First-principles data

| Formula | Case | Method | Remark | Result |
|---|---|---|---|---|
| bare α-Al2O3(1-102) | surface Al atom (bonded to 5 O, and to Cl of the adsorbate; level with the adsorbate-free surface's top heavy atom) beside reacted SiMe3Cl (split into C3H9Si (on O) and Cl (on Al)), coverage 0.82 per nm² | PBEsol ΔSCF on r²SCAN+rVV10 geometries | its lab check passed, but had no case like this; its calibration, in a metal, may not carry over; other products may be lower | BE(Al 2p3/2) relative to E_vac of the surface prior to adsorption (single-line experimental calibration) 78.89 eV |
| bare Al(111) | surface Al atom (bonded to 9 Al, and to W of the adsorbate; 0.1 Å below the adsorbate-free surface's top heavy atom) beside the adsorbed product of the step WF5* → WF4* + F* (earlier: WF6 dissociates at its bond to F), coverage 0.91 per nm² | PBEsol ΔSCF on r²SCAN+rVV10 geometries | its lab check passed, but had no case like this; not fully relaxed in its magnetic state; may be in another magnetic state; the product may have lower forms | Al 2p3/2 binding energy (referenced to the Fermi level, calibrated to one measured line) 72.46 eV; Al 2p3/2 core-level shift with respect to the substrate line -0.18 eV |
| AlN(10-10) fully covered with Al-NH₂ and N-H groups (one NH₂ per top Al, one H per top N) | Al atom (in C3H10AlN2O; bonded to O and N, and to 3 N of the surface) of the adsorbed product of the step N-AlMe(OiPr)* + N2H4 → N-Al(OiPr)(NHNH2)* + CH4 (earlier: AlMe2(OiPr) monomer binds at N-H and loses Me as CH4), 1.08 nm⁻² coverage | PBEsol ΔSCF on r²SCAN+rVV10 geometries | its lab check passed, but had no case like this; its calibration, in a metal, may not carry over; the product may have lower forms | BE(Al 2p3/2) relative to E_vac of the surface prior to adsorption (single-line experimental calibration) 77.43 eV |